Simulation summary

PET-OMAD-S (machine-learned potential) gives ZrAuAl (F-43m) a polycrystalline shear modulus in the Voigt-Reuss-Hill approximation of 58.53 GPa, a Young's modulus E in the Hill approximation of 152.8 GPa, an elastic constant C$_{11}$ of 196.4 GPa, an elastic constant C$_{12}$ of 97.69 GPa, an elastic constant C$_{44}$ of 65.58 GPa and a Hill-averaged Poisson ratio of 0.305.

DFT-r2SCAN gives orthorhombic Cs$_{4}$Ag$_{2}$PAs (Amm2) a harmonic average of the effective mass of holes over crystal directions of 1.182 m_0.

DFT-PBEsol gives tetragonal Ca$_{2}$AuAg (P4/mmm) a calculated energy band gap of 0.00 eV.

DFT-HSE06 predicts that tetragonal Pt$_{5}$AlSn (P4/mmm) has an E$_{form}$ of -0.70 eV atom⁻¹.